DFT results

When Ir5Pt (Cmmm) (+1% biaxial strain in the (001) plane) is calculated with HSE12s, the calculated band gap is 0.00 eV. We ran optB88-vdW on CHf2N3Zr2 (No. 99) and found that its calculated band gap is 0.00 eV. We ran HSE06 on CHf5N4 (No. 87) (at 6 GPa) and found that its calculated band gap is 0.00 eV. As measured, O2Si (quartz, P3121) has a band gap of 9.0 eV (approximate). We ran HSE06 on pyrite-type O2Si and found that its calculated band gap is 6.64 eV. When Al5As2P2Sb (No. 160) is calculated with PBE0, the calculated band gap is 1.59 eV. When Pb4MgS5 (R-3m) (at 0.5 GPa) is calculated with r2SCAN, the calculated band gap is 0.55 eV. When MgHg2ZnTe4 (Pmm2) (on the lattice of CdHg2ZnTe4) is calculated with GW (G₀W₀@r2SCAN), the calculated band gap is 1.16 eV. When AgIn3Sb2Te2 (No. 115) (+3% biaxial strain in the (001) plane, other dimensions held) is calculated with HSE06, the calculated band gap is 0.20 eV. We ran HSE06 on CMgN2 (No. 62) (at 1.5 GPa) and found that its calculated band gap is 5.73 eV. We ran HSE06 on Nb3V (No. 225) (on the lattice of TiNb3) and found that its calculated band gap is 0.00 eV. When CuGaS2 (phase not stated) is measured, the band gap is 2.53 eV (298 K, direct). When CuGaS2 (R-3m) is calculated with HSE06, the calculated band gap is 1.61 eV. We ran HSE06 on AgCuHfNi (No. 47) and found that its calculated band gap is 0.00 eV. When CCrHf (No. 156) is calculated with HSE06, the calculated band gap is 0.00 eV. We ran HISS+SOC on LaIrAsO (P4/nmm) and found that its calculated band gap is 0.00 eV. When PbSnTe2 (No. 123) is calculated with LDA, the calculated band gap is 0.00 eV. When Hf3ScAg4 (I4mm) is calculated with AM05, the calculated band gap is 0.00 eV.